Calculated properties

KPrSiS4 (P21) was studied in r2SCAN, where its r2SCAN electronic dielectric constant equals 4.28. A (031) slab of CeFe2H6 (Cmmm) was studied in r2SCAN, where its surface energy σ equals 0.96 J/m².